First-principles data

According to HSE06@PBE, tetragonal Hf2GeSiO8 in I-4 has a theoretical smallest direct gap of 6.727 eV.

According to hybrid DFT (HSE06), Cs4LiAgV2O8 in Cm (+3% uniaxial strain along [100]) has a theoretical smallest direct gap of 4.690 eV.

According to optB88-vdW, ScAlGa2N4 in R3m has a theoretical smallest direct gap of 1.951 eV.

At the HSE06@PBE level, a sheet of MoS2 (+2.4% biaxial strain in its plane) shows a theoretical smallest direct gap of 1.878 eV.

At the HSE06@PBE level, rhombohedral GeTe ((0001)-plane biaxial strain: +0.75%) shows a theoretical smallest direct gap of 0.754 eV.

At the hybrid DFT (HSE06) level, tetragonal BaSc2HfO6 (barium scandium hafnium oxide) in P4/mmm (fixed BaAl2HfO6 cell) shows a theoretical smallest direct gap of 2.936 eV.

At the HSE06@PBE level, Be4Se3S in P-43m (-2% biaxial strain in the (111) plane) shows a theoretical smallest direct gap of 3.288 eV.

According to LAK, Pb2ZrTiO6 in I4mm has a theoretical smallest direct gap of 3.198 eV.